Computed values

Within r²SCAN, Nb3HfTeS (No. 99) is found to have a formation energy from the elements of -0.71 eV per atom. Sn2SiTe6 (P-1) was studied in r²SCAN+rVV10, where its formation energy from the elements equals -0.15 eV per atom. Within r²SCAN, Nb4Ge3 (No. 23) is found to have a formation energy from the elements of -0.38 eV per atom. Sc4As2S3 (No. 2) was studied in r²SCAN+rVV10, where its formation energy from the elements equals -1.92 eV per atom. Within r²SCAN+U, TiAgO2 (No. 12) is found to have a formation energy from the elements of -2.42 eV per atom. AgFeO(SeO3) (P21/c) was studied in r²SCAN+U+rVV10, where its formation energy from the elements equals -1.03 eV per atom. Cu2SrBaS3 (No. 15) was studied in r²SCAN, where its formation energy from the elements equals -1.49 eV per atom. SnAlCr2Ti4 (No. 122) was studied in r²SCAN, where its formation energy from the elements equals -0.28 eV per atom.